Computed values

1. orthorhombic RhSi [Pnma], solute Mn atoms, rich limits set by the pure elements or spontaneous vacancies, ignoring other compounds: optB86b-vdW on r2SCAN geometries (remark: not checked against measurements) equilibrium activation energy of diffusion as an interstitial, from its most stable site (Rh-rich) 2.77 eV, equilibrium activation energy of diffusion as an interstitial, from its most stable site (Si-rich) 3.98 eV